First-principles data

| Crystal | Symmetry | Method | Result |
|---|---|---|---|
| MgPd6Te2 (magnesium palladium telluride) | P-62m | DFT-r2SCAN | shortest Mg–Pd distance 2.60 Å; shortest Pd–Te distance 2.63 Å |
| TlEuBr3 | Cmcm | r2SCAN+rVV10 | shortest Eu–Br distance 2.97 Å; shortest Tl–Br distance 3.26 Å |
| K3Y3PuSe8 (potassium yttrium plutonium selenide) | R-3m | r2SCAN+rVV10 | shortest Pu–Se distance 2.84 Å; shortest Y–Se distance 2.86 Å; shortest K–Se distance 3.27 Å |
| Y2NbC2 | C2/c | DFT-r2SCAN | shortest Nb–C distance 2.09 Å; shortest Y–C distance 2.50 Å |
| RuPtAs6 (ruthenium platinum arsenide) | C2/m | DFT-r2SCAN | shortest Ru–As distance 2.43 Å; shortest As–As distance 2.48 Å; shortest Pt–As distance 2.49 Å |
| Ba8GaSn2 intermetallic | C2/m | DFT-r2SCAN | shortest Ba–Ga distance 3.50 Å; shortest Ba–Sn distance 3.50 Å |
| Ca2AlRuO6 (calcium aluminum ruthenium oxide) | P4/mmm | DFT-r2SCAN | shortest Al–O distance 1.88 Å; shortest Ru–O distance 1.89 Å; shortest Ca–O distance 2.68 Å |
| Y3Mg3Pd2Pt intermetallic | P-62m | DFT-r2SCAN | shortest Mg–Pt distance 2.73 Å; shortest Mg–Pd distance 2.85 Å; shortest Y–Pt distance 3.01 Å |